First-principles data

* rhombohedral PuCe₃Sr₄N₈ (R-3m): r²SCAN cell volume per atom 17.0 A^3/atom
* monoclinic Au₂PtSc₈ (C2/m): r²SCAN Bader partial charge averaged over Sc sites 1.31 e, Bader partial charge averaged over Pt sites -3.74 e, Bader partial charge averaged over Au sites -3.36 e
* orthorhombic ScAgSbS₄ (Imma): r²SCAN imaginary part of the interband dielectric function at 3 eV 4.8, imaginary part of the interband dielectric function at 5 eV 11
* monoclinic SrBaAs₄ (Pm): r²SCAN+rVV10 Drude plasma frequency 0.64 eV, v_F,rms 2.85 ×10⁵ m/s, ρ_0 × λ 380 ×10⁻¹⁶ Ω m², ω_p,min 0.51 eV, max. plasma freq. 0.79 eV, figure of merit ρλ along the optimal transport axis 289 ×10⁻¹⁶ Ω m²
* orthorhombic WSr₂O₅ (Cmcm): r²SCAN shifted to the HSE06 gap energy at which direct absorption first reaches 1 per micrometre 4.99 eV, calculated absorption edge offset above E_g 0.66 eV, energy at which direct absorption first reaches 10 per micrometre 5.11 eV, α_dir(589 nm) 0.00 per μm, limiting efficiency of a 0.5-micrometre-thick solar cell based on the direct absorption spectrum 0.0 %
* MgSbO2Cl (P21/m): r²SCAN+rVV10 density of states effective mass for electrons 1.4 m_e, CB effective density of states at 300 K 4.3e+19 per cm³, energy offset of the second conduction band from the first 0.64 eV, hole eff. mass 1.2 m_e, effective hole mass for density of states calculations 2.3 m_e, valence-band effective DOS at 300 K 8.5e+19 per cm³
* trigonal EuSiTeO₆ (P312): r²SCAN Bader partial charge averaged over Eu sites 1.82 e, Bader partial charge averaged over Si sites 3.31 e, Bader partial charge averaged over Te sites 3.30 e, Bader partial charge averaged over O sites -1.40 e
* monoclinic RbCaN₃H₆ (C2/c): r²SCAN ∂E_g/∂p 189 meV/GPa, calculated slope of E_g versus the natural logarithm of volume -2.59 eV, calculated logarithmic volume derivative of the minimum direct bandgap -2.87 eV, bulk modulus of elasticity 13.7 GPa
* orthorhombic SrKAs (Pnma): r²SCAN+rVV10 mean Bader basin volume V_Bader of K 23.9 Å3, mean Bader basin volume V_Bader of Sr 22.7 Å3, mean Bader basin volume V_Bader of As 53.5 Å3
* monoclinic Sn₂NpLiBr₈ (P2/m): HSE06 calculated band gap E_g 3.17 eV
* orthorhombic Cu₂BaP₄ (Fddd): r²SCAN mean Bader basin volume V_Bader of Ba 24.8 Å3, mean Bader basin volume V_Bader of Cu 13.9 Å3, mean Bader basin volume V_Bader of P 19.7 Å3
* monoclinic C₁₀H₈Br₂N₂Pb (C2/c): HSE06 calculated minimum direct energy gap 2.70 eV, calculated band gap with SOC 2.63 eV, calculated smallest direct gap including spin–orbit coupling (SOC) 2.63 eV
* SrCuGaSi2 (I-4m2): r²SCAN Sr 4d partial density of states at the Fermi level per eV per Sr atom 0.11, Cu 3d partial density of states at the Fermi level per eV per Cu atom 0.060, Ga 4s partial density of states at the Fermi level per eV per Ga atom 0.077, Ga 4p partial density of states at the Fermi level per eV per Ga atom 0.076, Si 3p partial density of states at the Fermi level per eV per Si atom 0.16
* Sc6C2SeS3 (C2/m): r²SCAN single-crystal elastic constant C46 -6.3 GPa
* monoclinic BiCaBS₄ (C2/m): r²SCAN+rVV10 calculated minimum direct energy gap 2.06 eV, calculated band gap with SOC 1.92 eV
* monoclinic U₃Pb₂Se₈ (C2/m): r²SCAN+rVV10 cell volume per atom 32.0 A^3/atom
* hexagonal In₃CuSc₈ (P6₃mc): r²SCAN formation energy per atom -0.40 eV per atom
* monoclinic Au₆Pd₂Nb (C2/m): r²SCAN formation energy per atom -0.13 eV per atom
* La3MgPd2 (P4/mmm): r²SCAN width of the hyperbolic region 0.00 eV, absorptive part ε_2 of the interband dielectric function averaged from 800 to 2500 nm 31
* orthorhombic Ga₃Cu₂Ti (Cmmm): r²SCAN unscreened Drude plasma frequency ħω_p 5.33 eV, lowest of the three principal unscreened plasma energies 3.55 eV, lowest plasmon energy 15.41 eV, opaque-surface solar absorptance α_sol 42 %, visible light transmittance of a 10 nm film 20 %, width of the hyperbolic region 0.00 eV
* SiH3F (P21/c): r²SCAN+rVV10 shifted to the HSE06 gap long-wavelength refractive index 1.48, high-frequency dielectric constant ε_∞ 2.20, refractive index at a wavelength of 589 nm 1.50, long-wavelength Δn 0.035, optical anisotropy Δn (589 nm) 0.039, Abbe number (ν_d) 51
* hexagonal CuPt₂Mg₃La₃ (P-62m): r²SCAN Drude plasma frequency 3.45 eV, v_F,rms 4.03 ×10⁵ m/s, ρ_0 × λ 17.8 ×10⁻¹⁶ Ω m², ω_p,min 2.91 eV, max. plasma freq. 4.34 eV, figure of merit ρλ along the optimal transport axis 11.6 ×10⁻¹⁶ Ω m²
* cubic Pt₂Zr₄N (Fd-3m): r²SCAN CIE L* 73, CIE 1976 a* coordinate 4, b* coordinate in CIELAB colour space 3, C*_ab 5
* HfNbS4 (P2/m): r²SCAN+rVV10 unscreened Drude plasma frequency ħω_p 3.28 eV, lowest of the three principal unscreened plasma energies 1.34 eV, lowest plasmon energy 1.20 eV, extent of the optically clear region above the plasmon energy 0.02 eV, opaque-surface solar absorptance α_sol 66 %, visible light transmittance of a 10 nm film 44 %